First-principles data

PaRu2Au (#123) was studied in r2SCAN, where its mean imaginary part of the interband dielectric function from 800 to 2500 nm equals 28.
Within r2SCAN, ErCu4Au (#216) is found to have a 450 nm reflectance of 55 %, a 550 nm reflectance of 49 %, a 633 nm reflectance of 39 % and a 650 nm reflectance of 40 %.
Ca4PtAu3 (#25) was studied in r2SCAN, where its elastic stiffness C11 equals 69.6 GPa, its elastic stiffness C12 equals 45.9 GPa, its elastic stiffness C13 equals 35.8 GPa, its elastic stiffness C22 equals 88.1 GPa, its elastic stiffness C23 equals 49.7 GPa and its elastic stiffness C33 equals 103 GPa.
rhodium metal (#166) was studied in r2SCAN, where its elastic stiffness C11 equals 490 GPa, its elastic stiffness C12 equals 175 GPa, its elastic stiffness C13 equals 178 GPa, its elastic stiffness C33 equals 496 GPa, its elastic stiffness C44 equals 94.3 GPa and its elastic stiffness C14 equals 1.7 GPa.
Within r²SCAN+rVV10, Sb-121 Moessbauer spectrometry of CaSb3 (#12) is found to have a ⟨δ⟩ relative to InSb of -1.40 mm/s.
Within r2SCAN, Ho3Os (#62) is found to have a mean Bader effective charge QB of Ho of 0.97 e and a mean Bader effective charge QB of Os of -2.90 e.
Within HSE06, NaPuI4 (C2/m) is found to have a computed VBM–CBM gap of 2.79 eV.
Within r2SCAN, Zn2SnO4 (Cmmm) is found to have a principal component of the electric field gradient at the zinc site of 5.77 ×10²¹ V/m², an EFG asymmetry parameter η at the Zn site of 0.70, a magnitude of CQ(Zn) of 17.0 MHz, a highest-frequency Zn NQR line of 4.73 MHz, a principal component of the electric field gradient at the tin site of -16.1 ×10²¹ V/m² and an EFG asymmetry parameter η at the Sn site of 0.35.